PBEsol predicts that vanadium cobalt antimonide (V4Co5Sb5) in I-4 (remark: doubtful) has a hole eff. mass (directional harmonic avg.) of 1.709 m_e.
HSE06+D3 gives C14H14Cl2N2O4Pt in C2/c (external pressure of 1.5 GPa) (remark: doubtful) a hole eff. mass (directional harmonic avg.) of 3.943 m_e.
rVV10 predicts that C6H11NO2 in P-1 (remark: doubtful: the cell isn't fully relaxed) has a hole eff. mass (directional harmonic avg.) of 7.451 m_e.
rVV10 predicts that C10H4Br2N4S4 in P21/c (at 3 GPa) (remark: doubtful) has a hole eff. mass (directional harmonic avg.) of 1.098 m_e.
PBEsol predicts that ZnLi2Br2I2 in P1 (uniaxial [010] strain of +1%) has a hole eff. mass (directional harmonic avg.) of 0.999 m_e, a strain energy E_s of 0.091 meV per atom and a uniaxial stress (tension positive) of 0.098 GPa.
WC predicts that strontium magnesium copper arsenide (Sr3Mg2Cu2As4) in P-3m1 has a hole eff. mass (directional harmonic avg.) of 0.111 m_e.
HSEsol gives C4H10Br2CuN10 in P-1 (external pressure of 4 GPa) a hole eff. mass (directional harmonic avg.) of 2.088 m_e and a maximum local spin moment of 0.653 μB.
LDA gives C5H5BrClN in Pca2_1 (remark: doubtful) a hole eff. mass (directional harmonic avg.) of 4.286 m_e.
vdW-DF-C09 gives Hf2S3Se in Cm (remark: doubtful: it relaxed to a cell whose proportions differ from the given one's by over 8%) a hole eff. mass (directional harmonic avg.) of 0.389 m_e.
r²SCAN predicts that Al4AsSb3 in Pc has a hole eff. mass (directional harmonic avg.) of 0.229 m_e and an E − E(I-42m ordering) of 4.329 meV per atom.
PBEsol predicts that thoreaulite (SnTa2O6) ((010) in-plane biaxial strain of -3%) has a hole eff. mass (directional harmonic avg.) of 0.925 m_e, a strain energy E_s of 14.51 meV per atom and an average in-plane stress (tensile positive) of -6.109 GPa.
GLLB-SC predicts that magnesium cadmium zinc sulfide (MgCd6ZnS8) in P-42m (external pressure of 1 GPa) has a hole eff. mass (directional harmonic avg.) of 0.470 m_e.
rev-vdW-DF2 gives In5BiSe9 in Cm (remark: doubtful) a hole eff. mass (directional harmonic avg.) of 0.831 m_e.
rev-vdW-DF2 predicts that Te2Se in P6_3mc (uniaxial [0001] strain of +1.5%) has a hole eff. mass (directional harmonic avg.) of 0.241 m_e, a strain energy E_s of 0.566 meV per atom and a uniaxial stress (tension positive) of 0.429 GPa.
r²SCAN predicts that GaInZn2MgO6 in Pm has a hole eff. mass (directional harmonic avg.) of 1.011 m_e.
PBEsol predicts that CaMgSn2O6 in Pmn21 (remark: doubtful) has a hole eff. mass (directional harmonic avg.) of 1.888 m_e.